Compound  Space group  System  Theory  Remark  Result
wurtzite GaN containing 4.17 at.% boron relative to total cations  -  (0001) monodomain film, in-plane biaxial strain +2%, a single quasi-random Ga46B2N48 configuration  DFT-PBEsol  not checked against measurements  stiffness coefficient C11 317 GPa; stiffness coefficient C12 99 GPa; stiffness coefficient C13 87 GPa; stiffness coefficient C33 354 GPa; stiffness coefficient C44 97 GPa
tetragonal MoSi2  No. 139  isolated [110] nanowire with a diameter of 1.26 nm, made, 42-atom Mo14Si28 repeat unit, axial transport at 300 K  DFT (r2SCAN)  not checked against measurements; magnetic here, unlike the bulk, perhaps spuriously; functionals differ widely on its moments; its moments gain little, and may vanish with more k-points  ballistic conductance 2.94 G₀; ballistic conductance per unit cross-sectional area 0.184 ×10¹⁵ S/m²; Sharvin conductance per unit area relative to the bulk value 1.63; (σ/τ)/(σ/τ)_bulk at equal constant τ 0.655; majority-spin ballistic conductance fraction G_maj/(G_maj + G_min) 45 %
Br⁻ production by DEA to gas-phase PFBr2 with PFBr as the neutral fragment  -  -  B2GP-PLYP-D3(BJ)//ωB97X-D3(BJ)  not checked against measurements  thermochemical threshold Eth(0 K) -0.53 eV
cubic Mo  No. 229  isolated [100] nanowire with a diameter of 0.75 nm, made, 9-atom repeat unit  DFT (r2SCAN)  -  broken-bond fraction of the ideal bulk-truncated structure (bulk bonds ≤ 3.28 Å) 35 %; undercoordinated atom fraction (as cut, before relaxation) 89 %